First-principles data

compound	case	functional	remark	core-level Ge 2p binding-energy shift (relative to Ge on Al's site at charge +1) [eV]
wurtzite aluminium nitride	C–Ge complex (C_N–Ge_Al), charge -2, atom: Ge with 1 C at 1.96 Å and 2 N at 2.06 Å, part of the defect	PBEsol ΔSCF on r2SCAN geometries	such values missed their lab check	-3.58